Cs2 La1 O6 Re1 [Fm-3m]
functional: r²SCAN+rVV10
formation energy: -2.44 eV per atom

O6 Os2 Pb1 [R32]
functional: r2SCAN
magnetic moment: 0.00 μB per atom